tetragonal BaMgCuAs2 in #119, neutral barium vacancy (VBa), 25 atoms/cell; LDA; density of states within about 0.4 eV of the Fermi energy: 0.542 states/eV per atom
AgGa3Al in P63mc, neutral Ag vacancy, 40-atom cell, from the pure elements; PBEsol; formation energy E_f: 0.48 eV
orthorhombic GeSi2C2Sn in #25, nitrogen substitutional on carbon (NC) (next to 4 Si), on 1 of 8 sublattice sites; LDA (remark: doubtful: it includes the strain energy of another functional's geometry); substitutional energy: -1.01 eV
rhombohedral HfW2C2 in #166, neutral tungsten on the hafnium site (WHf), 35 atoms/cell; PBEsol; density of states within about 0.4 eV of the Fermi energy: 0.432 states/eV per atom
cubic Sc3AlO in #221, neutral boron interstitial (B_{i}), pure-element reservoirs, 40-atom supercell; vdW-DF2 (remark: doubtful: it includes the strain energy of another functional's geometry); formation energy E_f: 0.68 eV
trigonal ZrTa3Al2C2 (11-20) surface in #156, film 4.7 angstroms in thickness; r²SCAN+SOC; work function: 3.74 eV
monoclinic Pt3Pd4Au in #12, neutral platinum vacancy (VPt) (next to 8 Pd and 4 Pt), pure-element reservoirs, 32-atom supercell; OFR2 (remark: doubtful: it includes the strain energy of another functional's geometry); formation energy E_f: 1.47 eV
monoclinic Hg2AsCl2 in #12, neutral mercury on the chlorine site (HgCl) (site 2 of 3), pure-element reservoirs, 40-atom supercell; PBEsol+D3(BJ) (remark: doubtful: it includes the strain energy of another functional's geometry); formation energy E_f: 2.37 eV
monoclinic Ti3RhCo5Ir3 in #10; PBEsol; bulk elastic modulus: 270 GPa
monoclinic In6AlAs6Sb in #8, silicon substitutional on arsenic (SiAs) (site 2 of 6), on 1 of 18 sublattice sites; r2SCAN; substitutional energy: 1.62 eV
La2Pd4Sb3As in P-4m2, neutral Pd-on-Sb antisite (5-fold site), 30-atom cell; r²SCAN+SOC; density of states within about 0.4 eV of the Fermi energy: 0.453 states/eV per atom
monoclinic HfNbS2Te2 in #10, freestanding sheet, 1-layer-thick film; r²SCAN-L; work function: 4.72 eV